transition state in the aqueous cleavage of the Zn-O bond of Zn(OH)(H2O)2-OGa(OH)2(H2O) (a cluster model of an oxide of In, Ga, Zn or Sn, such as IGZO or ITO) by OH⁻, 3 further explicit waters, etchant at 1 mol/L, hydrolysis; at this point: Zn-O breaks by B3LYP-D4/C-PCM => Zn–O(leaving group) distance 2.832 Å, imaginary-mode frequency ν_i (magnitude) 71 1/cm
amorphous multicomponent oxide with In, Ga and Zn cations in a mole ratio of 1:3:2, Zn atom (neighbours O at 1.92, 1.95, 1.98 and 2.01 Å; nearest metal Ga at 3.01 Å; 3.26 Å from the defect) at an O vacancy (charge +2; the missing O was bonded to 1 In, 1 Ga and 1 Zn; nearest metals Zn at 2.4 Å, In at 2.5 Å, Ga at 2.8 Å, Zn at 3.1 Å and Zn at 3.3 Å) by LAK on r2SCAN geometries (remark: such values missed their lab check; a learned potential made the glass) => ⁶⁷Zn NMR quadrupolar coupling parameter C_Q 16.9 MHz, quadrupole asymmetry parameter η 0.83
neutral complex [WO2Cl2(H2O)2] in water, distorted coordination octahedron, total spin 0 by B3LYP-D4/C-PCM with no outer waters => distance from the most positive H to its bonded O atom 0.972 Å, zero-point vibrational energy 152.5 kJ mol⁻¹, CN_W 6
O vacancy with two H inside, in amorphous InGaZnO (cation ratio In:Ga:Zn = 1:1:2), E_F at the conduction band edge, referenced to half the total energies of O2 and H2 by HSE06 (relaxed in HSE06) (remark: a learned potential made the glass; not checked against measurements) => σ of the defect formation energy E^f over all sampled sites for q = +2 0.22 eV, σ of the defect formation energy E^f over all sampled sites for q = 0 0.29 eV
the gas-phase reaction HF + Si(OCH3)(OSiH3)3 → Si(OH)(OSiH3)3 + CH3F, second reactant: a molecular model of a methoxy group; surface modeled: silica by PBE0-D3(BJ)//ωB97X-D3(BJ) (remark: not checked against measurements) => enthalpy of reaction at 298 K -0.1 kJ mol⁻¹
amorphous Ga-Zn-O with Ga:Zn = 2:1, Ga atom (bonded to 4 O; 3.60 Å from the defect) at an O vacancy holding one H (charge -1; as H on metal; the missing O was bonded to 2 Ga and 2 Zn; nearest metals Ga at 1.1 Å, Ga at 1.7 Å, Zn at 2.5 Å, Ga at 3.2 Å and Zn at 3.4 Å) by r2SCAN meta-GGA (remark: such values missed their lab check; a learned potential made the glass; metals trap two of the electrons, and in HSE06 such forms are almost never as stable as charge +1; includes a lasting rearrangement of the glass) => ⁷¹Ga quadrupolar coupling constant C_Q 20.9 MHz, quadrupole asymmetry parameter η 0.14
bare NiSi(010), in the setting Pnma, whose b is the shortest axis, C atom (bonded to 2 O and C, and to Si of the surface) of intact adsorbed EtCOOH, coverage 0.89 per nm² by PBEsol ΔSCF on r2SCAN+rVV10 geometries (remark: its lab check passed, but had no case like this; the thin slab distorts; the surface is metastable, as it has a lower form; at best metastable, as a reacted form is lower; a bond of the surface opens) => C 1s BE (vs. E_F, one-point calibration to experiment) 286.77 eV
substitutional P at a top-layer Si site of the Si-terminated NbSi2(10-12) surface by rev-vdW-DF2 (remark: this method missed its lab check on pure metals) => energy change on replacing one silicon atom with phosphorus drawn from gaseous PH3 less 3/2 H2, the removed atom going to solid silicon -1.21 eV, segregation energy ΔE_seg referenced to a like site 4.1 Å beneath the surface (negative values favour this site) -0.65 eV
gas-phase bond fission of RhH2F yielding RhH2 + F by ωB97M-V//ωB97X-D3(BJ) (remark: not checked against measurements; a species has a lower, rearranged form) => dissociation energy at 0 K 3.64 eV
the 180° domain wall on (10-10) in wurtzite Al0.796B0.204N, the zigzag inversion boundary IDB*, one random arrangement of 216 sites by r2SCAN+rVV10 => mean Al bond length inside a domain 1.877 Å, mean B bond length inside a domain 1.646 Å, average aluminum bond length at the domain wall 1.872 Å, average boron bond length at the domain wall 1.639 Å
reaction InHFCl⁺(g) → InFCl⁺(g) + H(g) by ωB97M-V//ωB97X-D3(BJ) (remark: not checked against measurements) => energy of dissociation at 0 K 0.44 eV
amorphous InGaZnO4, O atom (neighbours Ga at 1.86 Å (which has 4 O), Zn at 1.91 Å (4 O), Zn at 2.10 Å (5 O), Ga at 2.29 Å (5 O); 2.37 Å from the defect) at an O vacancy (charge +2; the missing O was bonded to 2 In, 1 Ga and 1 Zn; nearest metals Ga at 2.2 Å, Zn at 2.4 Å, In at 2.4 Å, In at 3.0 Å and Zn at 3.4 Å) by r2SCAN with a full core hole (remark: such values missed their lab check; a learned potential made the glass) => O K-edge NEXAFS onset shift referenced to the same atom without the defect -0.73 eV, O K-edge XAS centroid shift vs. the same atom in the defect-free structure -0.30 eV